Calculated properties

Within r2SCANh, CuZn14InS16 (I-42m, No. 121) is found to have a calculated band gap E_g of 2.29 eV.
Within r2SCAN+D4, hafnium tritelluride (P21/m, No. 11) is found to have a calculated band gap E_g of 0.00 eV.
Within HSE06 hybrid DFT, LiCu2TaSe4 (P-42m, No. 111) is found to have a calculated band gap E_g of 2.40 eV.
Within r2SCAN+rVV10, Sc3HfC3 (Pm-3m) is found to have a calculated band gap E_g of 0.00 eV.